Calculated properties

AlN (wurtzite), Sc content 8.33% of cation sites, 0 GPa, one Al$_{44}$Sc$_{4}$N$_{48}$ quasirandom supercell, spatially uniform +P to −P switching through P6_3/mmc by PBEsol (remark: the same calculation in r2SCAN+rVV10 missed its lab check; real films switch at far lower fields) => intrinsic coercive field from the maximum slope of the switching path, forward 22.1 MV/cm, theoretical intrinsic coercivity from the steepest slope of the polarization-reversal path, backward 22.1 MV/cm